Simulation summary

Crystal  Space group  Method  RPA relative energy of the rutile structure [meV/atom]  Absolute value of the energy difference ΔE with respect to the rutile-type polymorph in the random-phase approximation [meV/atom]
antifluorite magnesium germanide  Fm-3m, #225  the RPA on a second structure type (on r2SCAN's orbitals)  221  221
SrI2-type calcium chloride  -  the RPA on a second structure type (on r2SCAN's orbitals)  3  3